Simulation summary

Sr5Mg [P-6m2]
functional: DFT-r2SCAN
product of resistivity and electron mean free path along the c direction: 22.81 10⁻¹⁶ Ω m²

AlGa$_4$N$_3$O$_3$ [Pmm2]
functional: DFT-HSE06
bulk modulus: 123 GPa